Calculations on Cs<sub>2</sub>Rh<sub>3</sub>Nb<sub>3</sub>Te<sub>12</sub> (space group P1, No. 1) with r²SCAN+rVV10 yield a cell volume per atom of 34.0 Å3/atom.